r2SCAN+rVV10 predicts that the etch step *CoF + *F → CoF2(g) (the Co is an adatom, and takes F from the terrace) on Co(0001) with 1.2 F per nm² on its terrace (0.84 nm² cell) has a r(Co-F) at the TS, bond formed of 2.30 angstrom, a Co-F distance at the transition state, a bond that the reaction breaks, shorter of two of 2.10 angstrom, a r‡(Co-F), longer of two cleaved bonds of 3.29 angstrom and a minimum possible magnitude of the TS imaginary frequency of 77 cm⁻¹.